formula & symmetry & case & functional & RMS displacement of Nb along one axis at 298 K (r2SCAN) [Å] \\
\hline
orthorhombic Nb$_4$SnC$_2$ & Cmcm, no. 63 & element: Nb & r2SCAN, harmonic & 0.064 \\